Simulation summary

YSb2 (Pnma) | r2SCAN+rVV10 | σ_abs/V for a small spherical nanoparticle in water at λ = 400–700 nm 10 μm²/μm³ | σ_abs/V for a small spherical nanoparticle in water at λ = 700–1350 nm 4.7 μm²/μm³
Sm3AlC (Pm-3m, cubic) | r2SCAN | σ_abs/V for a small spherical nanoparticle in water at λ = 400–700 nm 14 μm²/μm³ | σ_abs/V for a small spherical nanoparticle in water at λ = 700–1350 nm 5.3 μm²/μm³
LaPt4Au (F-43m) | r2SCAN | σ_abs/V for a small spherical nanoparticle in water at λ = 400–700 nm 12 μm²/μm³ | σ_abs/V for a small spherical nanoparticle in water at λ = 700–1350 nm 5.7 μm²/μm³
Ba2NiIrSi2 (P-4m2, tetragonal) | r2SCAN+rVV10 | σ_abs/V for a small spherical nanoparticle in water at λ = 400–700 nm 23 μm²/μm³ | σ_abs/V for a small spherical nanoparticle in water at λ = 700–1350 nm 9.1 μm²/μm³
Ba4Ir2CuZn (P-6m2, hexagonal) | r2SCAN+rVV10 | σ_abs/V for a small spherical nanoparticle in water at λ = 400–700 nm 20 μm²/μm³ | σ_abs/V for a small spherical nanoparticle in water at λ = 700–1350 nm 11 μm²/μm³
CaW2Si2C (P4/mmm, tetragonal) | r2SCAN | σ_abs/V for a small spherical nanoparticle in water at λ = 400–700 nm 14 μm²/μm³ | σ_abs/V for a small spherical nanoparticle in water at λ = 700–1350 nm 4.7 μm²/μm³
Li3HoSb2 (P-3m1, trigonal) | r2SCAN | σ_abs/V for a small spherical nanoparticle in water at λ = 400–700 nm 10 μm²/μm³ | σ_abs/V for a small spherical nanoparticle in water at λ = 700–1350 nm 1.4 μm²/μm³
Cu4BiP10 (R3m, rhombohedral) | r2SCAN | σ_abs/V for a small spherical nanoparticle in water at λ = 400–700 nm 8.4 μm²/μm³ | σ_abs/V for a small spherical nanoparticle in water at λ = 700–1350 nm 4.5 μm²/μm³
Sc2PtGe (P2_1/m, monoclinic) | r2SCAN | σ_abs/V for a small spherical nanoparticle in water at λ = 400–700 nm 18 μm²/μm³ | σ_abs/V for a small spherical nanoparticle in water at λ = 700–1350 nm 4.3 μm²/μm³
WRuZn (P4/nmm, tetragonal) | r2SCAN | σ_abs/V for a small spherical nanoparticle in water at λ = 400–700 nm 7.0 μm²/μm³ | σ_abs/V for a small spherical nanoparticle in water at λ = 700–1350 nm 2.4 μm²/μm³
LuOs2Al10 (Cmcm) | r2SCAN | σ_abs/V for a small spherical nanoparticle in water at λ = 400–700 nm 8.8 μm²/μm³ | σ_abs/V for a small spherical nanoparticle in water at λ = 700–1350 nm 3.6 μm²/μm³
Ti2N (P-3m1) | r2SCAN | σ_abs/V for a small spherical nanoparticle in water at λ = 400–700 nm 16 μm²/μm³ | σ_abs/V for a small spherical nanoparticle in water at λ = 700–1350 nm 5.3 μm²/μm³
Zr4IrCu (Cmmm, orthorhombic) | r2SCAN | σ_abs/V for a small spherical nanoparticle in water at λ = 400–700 nm 14 μm²/μm³ | σ_abs/V for a small spherical nanoparticle in water at λ = 700–1350 nm 3.8 μm²/μm³
SrMg2Zn4 (I4/mmm) | r2SCAN | σ_abs/V for a small spherical nanoparticle in water at λ = 400–700 nm 10 μm²/μm³ | σ_abs/V for a small spherical nanoparticle in water at λ = 700–1350 nm 2.7 μm²/μm³
Cs3GaTe4 (Imm2, orthorhombic) | r2SCAN+rVV10 | σ_abs/V for a small spherical nanoparticle in water at λ = 400–700 nm 9.4 μm²/μm³ | σ_abs/V for a small spherical nanoparticle in water at λ = 700–1350 nm 9.4 μm²/μm³
ordered CaAuAs0.5P0.5 (P-6m2, hexagonal) | r2SCAN | σ_abs/V for a small spherical nanoparticle in water at λ = 400–700 nm 12 μm²/μm³ | σ_abs/V for a small spherical nanoparticle in water at λ = 700–1350 nm 2.8 μm²/μm³
CoRuGaSi (F-43m, cubic) | r2SCAN | σ_abs/V for a small spherical nanoparticle in water at λ = 400–700 nm 15 μm²/μm³ | σ_abs/V for a small spherical nanoparticle in water at λ = 700–1350 nm 5.9 μm²/μm³
Ca2Au2Sn (Immm, orthorhombic) | r2SCAN | σ_abs/V for a small spherical nanoparticle in water at λ = 400–700 nm 27 μm²/μm³ | σ_abs/V for a small spherical nanoparticle in water at λ = 700–1350 nm 3.6 μm²/μm³
Cs2HgBr (Cmcm, orthorhombic) | r2SCAN+rVV10 | σ_abs/V for a small spherical nanoparticle in water at λ = 400–700 nm 10 μm²/μm³ | σ_abs/V for a small spherical nanoparticle in water at λ = 700–1350 nm 23 μm²/μm³
YPd9Bi2 (P4/mmm, tetragonal) | r2SCAN | σ_abs/V for a small spherical nanoparticle in water at λ = 400–700 nm 13 μm²/μm³ | σ_abs/V for a small spherical nanoparticle in water at λ = 700–1350 nm 4.1 μm²/μm³
Au3In3Sb (R-3, rhombohedral) | r2SCAN | σ_abs/V for a small spherical nanoparticle in water at λ = 400–700 nm 12 μm²/μm³ | σ_abs/V for a small spherical nanoparticle in water at λ = 700–1350 nm 2.1 μm²/μm³
Sc4MgSb5 (Immm, orthorhombic) | r2SCAN+rVV10 | σ_abs/V for a small spherical nanoparticle in water at λ = 400–700 nm 13 μm²/μm³ | σ_abs/V for a small spherical nanoparticle in water at λ = 700–1350 nm 5.4 μm²/μm³
TiVCrMn (P4mm, tetragonal) | r2SCAN | σ_abs/V for a small spherical nanoparticle in water at λ = 400–700 nm 9.6 μm²/μm³ | σ_abs/V for a small spherical nanoparticle in water at λ = 700–1350 nm 6.1 μm²/μm³
TlVF2 (R-3m) | r2SCAN+U+rVV10 | σ_abs/V for a small spherical nanoparticle in water at λ = 400–700 nm 53 μm²/μm³ | σ_abs/V for a small spherical nanoparticle in water at λ = 700–1350 nm 2.6 μm²/μm³
Pd2Cu3Au3 (Immm) | r2SCAN | σ_abs/V for a small spherical nanoparticle in water at λ = 400–700 nm 22 μm²/μm³ | σ_abs/V for a small spherical nanoparticle in water at λ = 700–1350 nm 4.3 μm²/μm³
Mg14AlSi (Amm2, orthorhombic) | r2SCAN | σ_abs/V for a small spherical nanoparticle in water at λ = 400–700 nm 5.6 μm²/μm³ | σ_abs/V for a small spherical nanoparticle in water at λ = 700–1350 nm 1.3 μm²/μm³
ThPb (I4_1/amd, tetragonal) | r2SCAN | σ_abs/V for a small spherical nanoparticle in water at λ = 400–700 nm 13 μm²/μm³ | σ_abs/V for a small spherical nanoparticle in water at λ = 700–1350 nm 4.9 μm²/μm³
Li8Hg2In (R-3m, rhombohedral) | r2SCAN | σ_abs/V for a small spherical nanoparticle in water at λ = 400–700 nm 46 μm²/μm³ | σ_abs/V for a small spherical nanoparticle in water at λ = 700–1350 nm 2.0 μm²/μm³
Ca2Ge2Sb (P4/mbm, tetragonal) | r2SCAN+rVV10 | σ_abs/V for a small spherical nanoparticle in water at λ = 400–700 nm 13 μm²/μm³ | σ_abs/V for a small spherical nanoparticle in water at λ = 700–1350 nm 8.6 μm²/μm³
Sr2LaZn3 (Cmmm, orthorhombic) | r2SCAN | σ_abs/V for a small spherical nanoparticle in water at λ = 400–700 nm 29 μm²/μm³ | σ_abs/V for a small spherical nanoparticle in water at λ = 700–1350 nm 6.5 μm²/μm³
CaPdAu2Ga4 (R-3m, rhombohedral) | r2SCAN | σ_abs/V for a small spherical nanoparticle in water at λ = 400–700 nm 13 μm²/μm³ | σ_abs/V for a small spherical nanoparticle in water at λ = 700–1350 nm 2.6 μm²/μm³
YCuZn (C2/m, monoclinic) | r2SCAN | σ_abs/V for a small spherical nanoparticle in water at λ = 400–700 nm 26 μm²/μm³ | σ_abs/V for a small spherical nanoparticle in water at λ = 700–1350 nm 4.4 μm²/μm³